DFT results

DFT (PBEsol) gives the band of the Si-O stretch of OH bonded to Si (mixed with the bend of OH bonded to Si; motion of the slab's own bonds; one mode per cell) at the reacting site before the step Hf-O-H* + Hf(NMe2)4 → Hf-O-Hf(NMe2)3* + HNMe2 (earlier: HfCl4 binds at O-H and loses Cl as HCl, then H2O replaces the grafted group's Cl with OH, releasing HCl (three times)) on Q³ α-cristobalite SiO2(101) surface (4.9 SiOH nm⁻²) (cell area 1.6 nm²) (remark: not checked against measurements; rough, from few k-points) an IR intensity per cell summed over both in-plane directions of 68 km/mol.

rev-vdW-DF2 gives the band of the symmetric N-C stretch of CH3 bonded to N (the lower in wavenumber of 2 such; one mode per cell) at the reacting site after the step N-H* + Hf(NMe2)4 → N-Hf(NMe2)3* + HNMe2 on amorphous Si3N4 slab bearing 4.3 NH2 and 4.3 NH per square nanometer of surface (cell area 1.2 nm²) (remark: not checked against measurements; one small patch, and a learned potential made the glass; the product may have lower forms) an absolute IR intensity A per cell (E-field perpendicular to the surface) of 1.9 km/mol.